When the reaction Rh(CH2CHCHCH2)(Cp)* → Rh(CH2CHCHCH)(Cp)* + H* on Rh(111) precovered with 5.7 NH per nm² (1.57 nm² cell) is calculated with harmonic transition-state theory on rev-vdW-DF2 (remark: this method missed its lab check on clean surfaces' barriers; an adsorbate's ring lies on the surface, and has nearly left its metal; an adsorbed state may be short-lived; may be too fast, as any rise to the separated fragments isn't counted), the log10(k1/s⁻¹), forward step, T = 200 °C is 5.3, the log10(k1/s⁻¹), forward step, T = 300 °C is 6.7 and the log10(k1/s⁻¹), forward step, T = 400 °C is 7.6.
We ran harmonic transition-state theory on r²SCAN+rVV10//rev-vdW-DF2 on the reaction N2H4* → NH2NH* + H* on Mo(321) precovered with 7.2 Cl per nm² (1.11 nm² cell) (remark: the same calculation in rev-vdW-DF2 missed its lab check on clean surfaces' barriers) and found that its log10(k1/s⁻¹), forward step, T = 200 °C is 7.9, its log10(k1/s⁻¹), forward step, T = 300 °C is 8.8, its log10(k1/s⁻¹), forward step, T = 400 °C is 9.4 and its log10 of the site-normalized backward rate constant in s⁻¹ at unit coverages, 300 °C is 2.5.
When Cl loss from adsorbed SiH₃Cl to give SiH₃* and Cl* on the Ni/Si termination of NiSi(111) after preadsorption of 8.6 CO/nm² (slab area 1.16 × 10⁻¹⁴ cm² per cell) is calculated with harmonic transition-state theory on RPBE//rev-vdW-DF2 (remark: the surface itself rearranges; the barrier may be too high, as the path starts above the reactants' lowest state; the layer rearranges into a higher form than its reference, and a lower one may exist; the reactant is unbound in this method, so this means little), the log10(k1/s⁻¹), forward step, T = 200 °C is -13.3, the log10(k1/s⁻¹), forward step, T = 300 °C is -9.0 and the log10(k1/s⁻¹), forward step, T = 400 °C is -6.0.
When CH₃CH₂CH₃* dissociation to CH₃CHCH₃* + H* on the Ti₅Si₃(0001) surface exposing both Si and Ti is calculated with harmonic transition-state theory on RPBE//rev-vdW-DF2 (remark: the program warned about an electronic state; the reactant is unbound in this method, so this means little), the log10(k1/s⁻¹), forward step, T = 200 °C is 5.6, the log10(k1/s⁻¹), forward step, T = 300 °C is 6.7 and the log10(k1/s⁻¹), forward step, T = 400 °C is 7.6.
We ran harmonic transition-state theory on RPBE//rev-vdW-DF2 on the surface reaction AlI₃* → AlI₂* + I* on Al₃Sc (111), Al/Sc-terminated, carrying 3.0 Cp per nm² beforehand (slab area 2.03 × 10⁻¹⁴ cm² per cell) (remark: an adsorbed state may be short-lived; may include a further rebuilding of the surface; may be too fast, as any rise to the separated fragments isn't counted) and found that its log10(k1/s⁻¹), forward step, T = 200 °C is 10.2, its log10(k1/s⁻¹), forward step, T = 300 °C is 10.6 and its log10(k1/s⁻¹), forward step, T = 400 °C is 10.9.
We ran harmonic transition-state theory on RPBE//rev-vdW-DF2 on Al(CH₃)Br* → Al(CH₃)* + Br* on the Al-terminated D0₂₃ ZrAl₃(110) surface and found that its log10(k1/s⁻¹), forward step, T = 200 °C is 11.8, its log10(k1/s⁻¹), forward step, T = 300 °C is 11.9, its log10(k1/s⁻¹), forward step, T = 400 °C is 12.0 and its log10 of the site-normalized backward rate constant in s⁻¹ at unit coverages, 300 °C is 10.4.
When the elementary step Al(CH₃)₂Cl* → Al(CH₃)₂* + Cl* on NiAl(110) (Al/Ni termination) precovered with 3.0 ethylcyclopentadienyl (EtCp) per nm² (slab area 1.64 × 10⁻¹⁴ cm² per cell) is calculated with harmonic transition-state theory on rev-vdW-DF2 (remark: this method missed its lab check on clean surfaces' barriers; it may split as it lands; getting through the layer probably has a higher barrier; may be too fast, as any rise to the separated fragments isn't counted), the log10(k1/s⁻¹), forward step, T = 200 °C is -0.9, the log10(k1/s⁻¹), forward step, T = 300 °C is 1.2 and the log10(k1/s⁻¹), forward step, T = 400 °C is 2.8.
When the reaction Ir(hfac)(CO)2* → Ir(CO)2* + hfac* on Ir(111) precovered with 11.2 Al per nm² (1.61 nm² cell, hfac: hexafluoroacetylacetonate) is calculated with harmonic transition-state theory on rev-vdW-DF2 (remark: this method missed its lab check on clean surfaces' barriers; the surface itself rearranges; it may split as it lands; the search may have missed a lower arrangement of the layer; the saddle is mainly another motion than the bond's breaking; may be too fast, as any rise to the separated fragments isn't counted; further bonds break past the saddle), the log10(k1/s⁻¹), forward step, T = 200 °C is 11.0, the log10(k1/s⁻¹), forward step, T = 300 °C is 11.3 and the log10(k1/s⁻¹), forward step, T = 400 °C is 11.5.
We ran harmonic transition-state theory on RPBE//rev-vdW-DF2 on SiH₂I₂* scission to SiH₂I* + I* on Si-terminated IrSi (011) (axis convention b < a < c) precovered by 5.1 F nm⁻² (slab area 1.57 × 10⁻¹⁴ cm² per cell) (remark: it may split as it lands; the reactant is unbound in this method, so this means little) and found that its log10(k1/s⁻¹), forward step, T = 200 °C is 3.9, its log10(k1/s⁻¹), forward step, T = 300 °C is 5.3 and its log10(k1/s⁻¹), forward step, T = 400 °C is 6.4.
When the reaction H2* → 2 H* on Si-terminated NiSi2(111) precovered with 13.0 Si per nm² (1.15 nm² cell) is calculated with harmonic transition-state theory on rev-vdW-DF2 (remark: this method missed its lab check on clean surfaces' barriers; the surface itself rearranges), the log10(k1/s⁻¹), forward step, T = 200 °C is 4.3, the log10(k1/s⁻¹), forward step, T = 300 °C is 5.3, the log10(k1/s⁻¹), forward step, T = 400 °C is 6.0, the log10 of the site-normalized backward rate constant in s⁻¹ at unit coverages, 300 °C is 3.5 and the log10 of the reactive sticking coefficient at 300 °C is -6.4.
When the reaction MoF6* → MoF5* + F* on Mo/Si-terminated tetragonal MoSi2(110) is calculated with harmonic transition-state theory on optB88-vdW//rev-vdW-DF2 (remark: the same calculation in rev-vdW-DF2 missed its lab check on barriers; DFT didn't follow the whole path), the log10(k1/s⁻¹), forward step, T = 200 °C is 10.5, the log10(k1/s⁻¹), forward step, T = 300 °C is 10.9, the log10(k1/s⁻¹), forward step, T = 400 °C is 11.2, the log10 of the site-normalized backward rate constant in s⁻¹ at unit coverages, 300 °C is -2.9 and the log10 of the reactive sticking coefficient at 300 °C is 0.0.
When the reaction WCl₅* → WCl₄* + Cl* on Si-terminated tetragonal WSi₂(112) precovered with 3.2 N(CH₃)₂ per nm² (slab area 1.24 × 10⁻¹⁴ cm² per cell) is calculated with harmonic transition-state theory on RPBE//rev-vdW-DF2 (remark: only an estimate, as no saddle converged; may be too fast, as any rise to the separated fragments isn't counted; the reactant is unbound in this method, so this means little), the log10(k1/s⁻¹), forward step, T = 200 °C is 10.6, the log10(k1/s⁻¹), forward step, T = 300 °C is 10.9 and the log10(k1/s⁻¹), forward step, T = 400 °C is 11.1.
We ran harmonic transition-state theory on optB88-vdW//rev-vdW-DF2 on the elementary step *Al(CH₃)₃ + *NiCl₂ → *Al(CH₃)₃Cl + *NiCl on the Ni(111) surface (remark: the same calculation in rev-vdW-DF2 missed its lab check on barriers; only an estimate, as no saddle converged) and found that its 200 °C forward rate constant per site at unit coverages, log10(k/s⁻¹) is 6.7, its 300 °C forward rate constant per site at unit coverages, log10(k/s⁻¹) is 7.5 and its 400 °C forward rate constant per site at unit coverages, log10(k/s⁻¹) is 8.1.
When the reaction Mo((CH3)3CN)2(CH3NCH2)(N(CH3)2)* → Mo((CH3)3CN)2(N(CH3)2)* + CH3NCH2* on Si-terminated Mo5Si3(110) is calculated with harmonic transition-state theory on r²SCAN+rVV10//rev-vdW-DF2 (remark: the same calculation in rev-vdW-DF2 missed its lab check on barriers; the barrier may be too low, as DFT didn't follow the whole path), the log10(k1/s⁻¹), forward step, T = 200 °C is 10.3, the log10(k1/s⁻¹), forward step, T = 300 °C is 10.7, the log10(k1/s⁻¹), forward step, T = 400 °C is 11.0 and the log10 of the site-normalized backward rate constant in s⁻¹ at unit coverages, 300 °C is -3.9.
When the elementary step CH₂CCC* → CH₂C* + C2* on CoSi₂(110) with mixed Co/Si termination is calculated with harmonic transition-state theory on RPBE//rev-vdW-DF2 (remark: the barrier may be too low, as DFT didn't follow the whole path), the log10(k1/s⁻¹), forward step, T = 200 °C is -3.5, the log10(k1/s⁻¹), forward step, T = 300 °C is -0.6, the log10(k1/s⁻¹), forward step, T = 400 °C is 1.5 and the log10 of the site-normalized backward rate constant in s⁻¹ at unit coverages, 300 °C is 5.6.
When dissociation of adsorbed RhCl(CO)₂ into adsorbed Rh(CO)₂ and adsorbed Cl on Si-terminated MnP-type RhSi(011) (axes b < a < c) precovered with 12.6 Si atoms/nm² (slab area 1.58 × 10⁻¹⁴ cm² per cell) is calculated with harmonic transition-state theory on rev-vdW-DF2 (remark: this method missed its lab check on clean surfaces' barriers; the surface itself rearranges; an adsorbed state may be short-lived; it may split as it lands; the saddle has no imaginary mode on a rigid slab; the search may have missed a lower arrangement of the layer; the saddle is mainly another motion than the bond's breaking; may be too fast, as any rise to the separated fragments isn't counted), the log10(k1/s⁻¹), forward step, T = 200 °C is 10.8, the log10(k1/s⁻¹), forward step, T = 300 °C is 11.1 and the log10(k1/s⁻¹), forward step, T = 400 °C is 11.3.
We ran harmonic transition-state theory on RPBE//rev-vdW-DF2 on the reaction SiH2Cl2* → SiHCl2* + H* on Si-terminated NbSi2(10-12) precovered with 3.9 N(CH3)2 per nm² (1.53 nm² cell) (remark: an adsorbed state may be short-lived; it may split as it lands; the surface itself rearranges; the layer rearranges into a higher form than its reference, and a lower one may exist; getting through the layer probably has a higher barrier; the reactant is unbound in this method, so this means little) and found that its log10(k1/s⁻¹), forward step, T = 200 °C is 1.3, its log10(k1/s⁻¹), forward step, T = 300 °C is 3.0 and its log10(k1/s⁻¹), forward step, T = 400 °C is 4.3.
When the conversion of Mo(OH)Cl₄* and H* to MoCl₄* and H₂O* on the mixed Mo–N termination of β-Mo₂N(001) is calculated with harmonic transition-state theory on rev-vdW-DF2 (remark: this method missed its lab check on barriers; only an estimate, as no saddle converged), the 200 °C forward rate constant per site at unit coverages, log10(k/s⁻¹) is -4.6, the 300 °C forward rate constant per site at unit coverages, log10(k/s⁻¹) is -1.3, the 400 °C forward rate constant per site at unit coverages, log10(k/s⁻¹) is 1.0 and the log10 of the site-normalized backward rate constant in s⁻¹ at unit coverages, 300 °C is 2.2.
We ran harmonic transition-state theory on optB88-vdW//rev-vdW-DF2 on the reaction SiCl2* → SiCl* + Cl* on Si-terminated Mo3Si(110) precovered with 14.8 N per nm² (1.35 nm² cell) (remark: the same calculation in rev-vdW-DF2 missed its lab check on clean surfaces' barriers; the surface itself rearranges; the layer has a lower arrangement that the search missed; may include a further rebuilding of the surface) and found that its log10(k1/s⁻¹), forward step, T = 200 °C is 5.5, its log10(k1/s⁻¹), forward step, T = 300 °C is 6.8 and its log10(k1/s⁻¹), forward step, T = 400 °C is 7.7.
We ran harmonic transition-state theory on rev-vdW-DF2 on the reaction Ni(CH2CHCH)* → Ni* + CH2CHCH* on Ni-terminated δ-Ni2Si(100) (axes b < a < c) precovered with 8.6 SiCl per nm² (slab area 1.05 × 10⁻¹⁴ cm² per cell) (remark: this method missed its lab check on clean surfaces' barriers; the layer rearranges into a higher form than its reference, and a lower one may exist; the layer has a lower arrangement that the search missed; the barrier may be far too high, as the path may not begin at the reactant's lowest pose; the saddle has no imaginary mode on a rigid slab) and found that its log10(k1/s⁻¹), forward step, T = 200 °C is -11.1, its log10(k1/s⁻¹), forward step, T = 300 °C is -6.9 and its log10(k1/s⁻¹), forward step, T = 400 °C is -4.0.
We ran harmonic transition-state theory on rev-vdW-DF2 on the reaction RuCp2* → Ru(Cp)* + (Cp)* on Al-terminated RuAl(100) precovered with 3.1 CH3CH(CH2)CH3 per nm² (1.61 nm² cell) (remark: this method missed its lab check on clean surfaces' barriers; DFT didn't follow the whole path; may be too fast, as any rise to the separated fragments isn't counted) and found that its log10(k1/s⁻¹), forward step, T = 200 °C is -16.7, its log10(k1/s⁻¹), forward step, T = 300 °C is -11.5, its log10(k1/s⁻¹), forward step, T = 400 °C is -7.9 and its common logarithm of the reaction probability per surface collision from the gas phase at 300 °C, layer blocking not included is -23.2.
When W(cyclo-CCHCHCHCHCH)* → W* + cyclo-CCHCHCHCHCH* on W(110) is calculated with harmonic transition-state theory on RPBE//rev-vdW-DF2 (remark: an adsorbate's ring lies on the surface, and has nearly left its metal), the log10(k1/s⁻¹), forward step, T = 200 °C is 4.8, the log10(k1/s⁻¹), forward step, T = 300 °C is 6.3 and the log10(k1/s⁻¹), forward step, T = 400 °C is 7.3.
When the reaction SiH2I2* → SiH2I* + I* on Co/Si-terminated CoSi(100) precovered with 20.5 Co per nm² (1.17 nm² cell) is calculated with harmonic transition-state theory on rev-vdW-DF2 (remark: this method missed its lab check on clean surfaces' barriers; an adsorbed state may be short-lived; it may split as it lands; further bonds break past the saddle), the log10(k1/s⁻¹), forward step, T = 200 °C is 12.2, the log10(k1/s⁻¹), forward step, T = 300 °C is 12.3 and the log10(k1/s⁻¹), forward step, T = 400 °C is 12.4.
When the bond-breaking step RuOF₄* → RuF₄* + O* on silicon-precovered ruthenium (0001), 11.8 Si nm⁻² (slab area 1.02 × 10⁻¹⁴ cm² per cell) is calculated with harmonic transition-state theory on optB88-vdW//rev-vdW-DF2 (remark: the same calculation in rev-vdW-DF2 missed its lab check on clean surfaces' barriers; the surface itself rearranges; an adsorbed state may be short-lived; it may split as it lands; the layer has a lower arrangement that the search missed; no saddle was found on the path; may be too fast, as any rise to the separated fragments isn't counted; further bonds break past the saddle), the log10(k1/s⁻¹), forward step, T = 200 °C is 13.0, the log10(k1/s⁻¹), forward step, T = 300 °C is 13.1 and the log10(k1/s⁻¹), forward step, T = 400 °C is 13.1.
When the dissociation of SiH₃Cl* into SiH₃* and Cl* on the Si-terminated C54 TiSi₂(111) surface precovered with 15.4 F atoms/nm² (slab area 1.36 × 10⁻¹⁴ cm² per cell) is calculated with harmonic transition-state theory on rev-vdW-DF2 (remark: this method missed its lab check on clean surfaces' barriers; the surface itself rearranges; the layer rearranges into a lower form than its reference; the layer has a lower arrangement that the search missed; the barrier may be too high, as the path starts above the reactants' lowest state; counts from the reactant's rearranged layer; the top may be too high, as its layer is in a higher form than the reactant's; may include a further rebuilding of the surface), the log10(k1/s⁻¹), forward step, T = 200 °C is -9.2, the log10(k1/s⁻¹), forward step, T = 300 °C is -5.7 and the log10(k1/s⁻¹), forward step, T = 400 °C is -3.3.
When the reaction Hf(NH2)F2* → Hf(NH2)F* + F* on Hf/N-terminated HfN(100) is calculated with harmonic transition-state theory on RPBE//rev-vdW-DF2, the log10(k1/s⁻¹), forward step, T = 200 °C is 0.9, the log10(k1/s⁻¹), forward step, T = 300 °C is 2.8, the log10(k1/s⁻¹), forward step, T = 400 °C is 4.2 and the log10 of the site-normalized backward rate constant in s⁻¹ at unit coverages, 300 °C is 4.8.
We ran harmonic transition-state theory on r²SCAN+rVV10//rev-vdW-DF2 on the reaction HN(CH3)2* → N(CH3)2* + H* on Al-terminated γ-TiAl(110) precovered with 8.8 C per nm² (slab area 1.37 × 10⁻¹⁴ cm² per cell) (remark: the same calculation in rev-vdW-DF2 missed its lab check on clean surfaces' barriers; the surface itself rearranges; the layer rearranges into a lower form than its reference; the layer has a lower arrangement that the search missed; counts from the reactant's rearranged layer; may include a further rebuilding of the surface; the layer is metastable; the slab's lower magnetic state isn't used) and found that its log10(k1/s⁻¹), forward step, T = 200 °C is 10.1, its log10(k1/s⁻¹), forward step, T = 300 °C is 10.6 and its log10(k1/s⁻¹), forward step, T = 400 °C is 11.0.
When the (CH₃)₂NNH₂* fragmentation step giving N(CH₃)₂* + NH₂* on an Pt(111) slab is calculated with harmonic transition-state theory on RPBE//rev-vdW-DF2 (remark: no saddle was found on the path), the log10(k1/s⁻¹), forward step, T = 200 °C is 6.9, the log10(k1/s⁻¹), forward step, T = 300 °C is 8.3, the log10(k1/s⁻¹), forward step, T = 400 °C is 9.3, the log10 of the site-normalized backward rate constant in s⁻¹ at unit coverages, 300 °C is 8.9 and the log10 of the reactive sticking coefficient at 300 °C is -4.2.
When the reaction Hf(cyclo[CCHCHCHCH])Cl3* → HfCl3* + cyclo[CCHCHCHCH]* on Si-terminated HfSi(210) (axes b < c < a) is calculated with harmonic transition-state theory on r²SCAN+rVV10//rev-vdW-DF2 (remark: the same calculation in rev-vdW-DF2 missed its lab check on barriers; an adsorbate's ring lies on the surface, and has nearly left its metal; the saddle has no imaginary mode on a rigid slab), the log10(k1/s⁻¹), forward step, T = 200 °C is 9.1, the log10(k1/s⁻¹), forward step, T = 300 °C is 9.7 and the log10(k1/s⁻¹), forward step, T = 400 °C is 10.2.
When the reaction Cu(hfac)(vtms)* → Cu(hfac)* + vtms* on Cu(111) (hfac: hexafluoroacetylacetonate, vtms: vinyltrimethylsilane, SiC5H12) is calculated with harmonic transition-state theory on RPBE//rev-vdW-DF2 (remark: only an estimate, as no saddle converged; the reactant is unbound in this method, so this means little), the log10(k1/s⁻¹), forward step, T = 200 °C is -1.8, the log10(k1/s⁻¹), forward step, T = 300 °C is 0.7 and the log10(k1/s⁻¹), forward step, T = 400 °C is 2.5.
We ran harmonic transition-state theory on optB88-vdW//rev-vdW-DF2 on the reaction CO* → C* + O* on Ru/Si-terminated CsCl-type RuSi(110) precovered with 6.2 CO per nm² (slab area 0.97 × 10⁻¹⁴ cm² per cell) (remark: the same calculation in rev-vdW-DF2 missed its lab check on clean surfaces' barriers; the surface itself rearranges) and found that its log10(k1/s⁻¹), forward step, T = 200 °C is -11.1, its log10(k1/s⁻¹), forward step, T = 300 °C is -7.1, its log10(k1/s⁻¹), forward step, T = 400 °C is -4.2, its log10 of the site-normalized backward rate constant in s⁻¹ at unit coverages, 300 °C is -2.6 and its common logarithm of the reaction probability per surface collision from the gas phase at 300 °C, layer blocking not included is -11.9.
We ran harmonic transition-state theory on RPBE//rev-vdW-DF2 on the reaction Al(Me-amd)(CH3)* → Al(Me-amd)* + CH3* on Al/Cu-terminated η2-CuAl(001) (axes b < c < a) (Me-amd: N,N'-dimethylacetamidinate) and found that its log10(k1/s⁻¹), forward step, T = 200 °C is 4.0, its log10(k1/s⁻¹), forward step, T = 300 °C is 5.7, its log10(k1/s⁻¹), forward step, T = 400 °C is 6.9 and its log10 of the site-normalized backward rate constant in s⁻¹ at unit coverages, 300 °C is 13.1.